DFT results

crystal  space group  system  method  result  lab value
InS2Sb  No. 123  -  GAM  lowest zone-centre optic mode frequency (negative when imaginary) -190.9 cm^-1  -
Cl6GaRu  No. 148  -  HSE06  formation energy -0.83 eV/atom  -
O4TiZr  No. 12  uniaxial strain ε = +1.5% along [001]  r²SCAN  lattice parameter along the a axis 12.67 Å; length of lattice vector b 3.854 Å; cell parameter along the c axis 6.918 Å; density ρ 4.186 g/cm³; mean nearest-neighbor separation 1.915 Å; shortest Ti nearest-neighbour distance 1.831 Å  unstrained O4TiZr (orthorhombic, Pbcn): density = 5.06 g/cm³
YScO3  Pnma  +0.5% uniaxial strain along [100]  SevenNet-0+D3(BJ) (machine-learned potential)  V/N 12.3 Å³/atom  -